Crystal & Symmetry & Case & Method & Remark & Result \\
\hline
reaction 3 Ni(iPr-dad)2(g) + 1/2 [AlCl3]2(g) → Ni3Al(s) + 6 CH3CCH(g) + 9 C2H2(g) + 12 HCN(g) + 39/2 H2(g) + 3 HCl(g) & - & iPr-dad: 1,4-diisopropyl-1,4-diazabutadiene & RPBE//rev-vdW-DF2 & this method missed its lab check, putting depositions too far uphill & ΔE_elec of reaction 52.22 eV; ΔrG at 200 °C, pi = 1 bar for every gas 11.80 eV; ΔrG at 300 °C, pi = 1 bar for every gas 4.82 eV; ΔrG at 400 °C, pi = 1 bar for every gas -2.21 eV \\
the reaction CH2C(CH)OH* → CH2C(CH)O* + H* on Pt(111) & - & - & r2SCAN+rVV10//rev-vdW-DF2 & the same calculation in rev-vdW-DF2 missed its lab check & reaction barrier measured from the adsorbed reactant 0.88 eV \\
alpha-Al2O3 & R-3c & Y on Al's site & r²SCAN & - & Bader charge of the Y atom in charge state 0 2.18 e \\
amorphous In-Ga-Zn oxide (In:Ga:Zn = 4:2:3) & - & Ga atom (bonded to 4 O; 3.79 Å from the defect) at interstitial H (charge -1; as H on metal; nearest metals In at 1.8 Å, In at 2.0 Å, Ga at 2.1 Å, In at 2.6 Å and In at 3.5 Å) & r²SCAN & not checked against measurements; a learned potential made the glass; usually not the lowest form at this charge; without the cell's charged background, about 0.2 eV higher per unit of positive charge; with the core hole its sign may differ & Ga 1s binding energy shift in the initial-state approximation, relative to the Ga mean in the pristine film -0.02 eV; initial-state Ga 1s core-level shift (CLS) from the same atom's binding energy in the pristine structure -0.12 eV \\
O in place of one Si atom 0.3 Å below the Ni/Si-terminated NiSi(111) surface & - & axes b < a < c, O relaxes off the site & rev-vdW-DF2 & - & h_O above the clean-surface top atomic plane 0.48 Å; off-center displacement of O 2.34 Å; distance from the oxygen atom to its nearest silicon neighbor 1.72 Å; Bader charge on O -1.53 e; maximum host-atom displacement 0.31 Å \\
3-hexyne adsorbed on bare Mo(110) & - & molecularly adsorbed at 0.89 per nm² & rev-vdW-DF2 & the same calculation in r2SCAN+rVV10 missed its lab check & adsorption energy E_ads (negative = exothermic) -4.14 eV \\
gaseous VO(OiPr) & - & name: isopropoxooxovanadium & ωB97M-V//ωB97X-D3(BJ) & not checked against measurements; unsure, as CCSD(T) disagrees & IP_vert 8.37 eV; adiabatic ionization energy (AIE) 7.63 eV \\
HfZrO₄ & Cmmm, #65 & carbon-for-hafnium substitution (CHf) & r²SCAN & - & dNN(C–O) at q = +4 1.29 Å; C off-site displacement, q = +4 1.22 Å; dNN(C–O) at q = +1 1.30 Å; C off-site displacement, q = +1 1.20 Å; dNN(C–O) at q = -2 1.28 Å; C off-site displacement, q = -2 1.82 Å \\
reaction GaI(g) + e⁻ → Ga⁺(g) + I⁻(g) + e⁻ & - & - & CCSD(T)//ωB97X-D3(BJ) & not checked against measurements & minimum energy thermochemically required for the reaction at 0 K 6.41 eV \\
pristine Al(111) & - & C atom (in CH3; bonded to 3 H, and to Al of the surface) of the adsorbed product of the step SiMe3* → SiMe2* + Me* (earlier: SiMe3(NMe2) dissociates at its bond to NMe2), adsorbate coverage of 0.91 per nm² & PBEsol ΔSCF on r2SCAN+rVV10 geometries & its lab check passed, but had no case like this; the product may have lower forms & C 1s core-electron binding energy (CEBE) from EF on a scale anchored to one measured line 283.59 eV \\
CoSi₂-on-CoSi₂(111) thermal ALD (Si-terminated starting surface, CoCl₂ pulse then Si₂H₆ pulse) & - & doses: 10 Pa for 2 s then 100 Pa for 10 s, with 5 s purges & a mean-field microkinetic model on rev-vdW-DF2 (worse than guessing on published processes) & this model missed its lab check; growth from the precursor alone may be false; some by-products' volatility is assumed; saturation is unsure, as dense layers rebuild the surface; unlimited, CVD-like growth from an endless supply of gas; the amount may depend on the film's assumed reach & net per-cycle Co growth at 300 °C 50 atoms/nm²; net per-cycle Si growth at 300 °C 100 atoms/nm²; net per-cycle Co growth at 400 °C 62 atoms/nm²; net per-cycle Si growth at 400 °C 120 atoms/nm² \\
amorphous-phase Ti₂₀Si₈₀ & - & generated by melt quenching & PBEsol & a learned potential made the glass & typical Ti–Ti nearest-neighbor distance 3.11 Å; typical separation between each Ti atom and its closest Si atom 2.53 Å; typical Si–Si nearest-neighbor distance 2.40 Å \\
amorphous In-Ga-Zn oxide (In:Ga:Zn = 1:1:2) & - & Ga atom (bonded to 4 O at 1.83 to 1.86 Å), defect-free, quenched sample 6 & r2SCAN with semicore states & such values missed their lab check; a learned potential made the glass & ⁷¹Ga NMR quadrupolar coupling parameter C_Q -15.9 MHz \\
cleavage of the InH₂–OH bond in gas-phase InH₂(OH) & - & - & PBE0-D3(BJ)//ωB97X-D3(BJ) & not checked against measurements & 0 K bond dissociation energy 3.78 eV \\
Mo₃Al & Pm3̄n, #223 & H bound to the Al vacancy, H neighboring 3 Mo, incl. Al vacancy formation, μ_H from H₂(g), μ_Al from pure Al & RPBE on rescaled r2SCAN geometries & not checked against measurements & dissolution energy neglecting zero-point vibrations 3.22 eV; heat of solution with the ZPE correction calculated in r2SCAN 3.26 eV \\
4H-SiC & P6₃mc, #186 & fluorine-phosphorus pair (FC–PSi), lowest-energy structure taken separately for each charge & HSE06 & not checked against measurements & V_rel (q = +1, EF = VBM) 5.6 Å³; defect relaxation volume in charge state +1 at EF = E_CBM 5.9 Å³; dE_f/dε_∥ ((001) biaxial strain, tension positive, charge state +1, EF = E_VBM) -212 meV/%; dE_f/dε for uniaxial stress ∥ [100] (ε > 0 in tension, q = +1, EF = E_VBM, min. over orientations) -113 meV/%; strain coefficient of the formation energy (tension positive) for uniaxial loading along [100] with free lateral relaxation, most positive over orientations, charge +1, Fermi level at EV -62 meV/% \\
H₂SO₄ (solvent: water) & - & singlet, protonated at sulfuryl O ×2; ligand, in any protonation state: sulfate & ωB97M-V/SMD//B3LYP-D4 with no outer waters & - & net atomic charge of the most negative donor atom from IAO population analysis -0.96 e; q_IAO(most positive H) 0.455 e \\
gas-phase dissociative ionization e⁻ + nBuOH → CH3CH2CH2CHOH + H⁺ + 2 e⁻ & - & parent molecule: 1-butanol & ωB97M-V//ωB97X-D3(BJ) & - & minimum energy thermochemically required for the reaction at 0 K 17.44 eV \\
an intermediate of the gas-phase ligand exchange TaBr5 + AlI3 → TaBr4I + AlBrI2 & - & singlet, with both the old and the new bonds & ωB97X-D3(BJ) & - & r_Ta–Br (bond cleaved in the reaction) 2.71 Å; Mayer bond order of the Ta–Br bond broken in the reaction 0.57; r_Al–I (bond cleaved in the reaction) 2.58 Å; Mayer bond order of the Al–I bond broken in the reaction 0.74; tantalum–iodine distance for the bond that the reaction forms 2.87 Å; Mayer bond order of the Ta–I bond formed in the reaction 0.69 \\
P6₃mc phase of ZnO with 1.39% of its zinc atoms replaced by aluminum (5.9×10²⁰ cm⁻³) & - & periodic charge-neutral doping, pristine r2SCAN lattice constants, SOC not included & LAK on r2SCAN geometries & not checked against measurements & dopant-induced energy shift of the lowest-lying state split from the valence-band edge -0.280 eV; Bloch spectral weight of the lowest level of the split VBM 12 %; doping-induced shift of the second-lowest sublevel of the split valence band edge 0.008 eV; spectral weight carried by the second-lowest component of the split valence band maximum 83 % \\
dissociation of adsorbed CH₃C(O)CHO into adsorbed CH₃C(CH)O and O on Cu(111) & - & - & r2SCAN+rVV10//rev-vdW-DF2 & the same calculation in rev-vdW-DF2 missed its lab check & reaction barrier measured from the adsorbed reactant 1.52 eV; transition-state energy referenced to the vapor-phase reactant -0.15 eV \\
homoepitaxial Au adatom on Au(111) & - & - & RPBE & the same calculation in r2SCAN+rVV10 missed its lab check on barriers & hopping diffusion barrier E_hop along the lowest-barrier direction 0.117 eV \\
C vacancy near the interface of SiO2 on 4H-SiC(11-20) & - & 0.8 Å into the 4H-SiC from interface 2, at a site bonded to 1 O + 3 Si & TASK & one site in one model; the defect moves or rebonds away from this site; includes a wider rearrangement of the stack; the same calculation in HSE06 missed its lab check & effective correlation energy U_eff at charge state +1 -0.12 eV; effective correlation energy U_eff at charge state 0 1.80 eV; effective correlation energy U_eff at charge state -1 -0.18 eV \\
H (interstitial) at a grain boundary in RuAl (CsCl prototype, symmetric tilt, Σ5 (210)[001]) & - & solute concentration per unit boundary area: 2.51 nm⁻² & PBEsol + Landauer transport & the same calculation in r2SCAN missed its lab check on pure metals' clean boundaries; may not be converged & solute contribution to the specific grain boundary resistance 0.18 fΩ m²; specific resistance (resistance × area) 1.88 fΩ m²; mean probability of electron backscattering at the interface 71.6 %; Landauer G/A 0.3807 ×10¹⁵ S/m² \\